{"compound": "(110)-oriented cubic LiAg2Ga surface", "space_group": "Fm-3m", "system": "4.4-Å-thick slab", "method": "DFT (PBEsol)", "calculated E_gap [eV]": 0.00}
{"compound": "monoclinic Li4B2O5", "space_group": "C2/c", "method": "DFT (PBE)", "calculated E_gap [eV]": 4.94}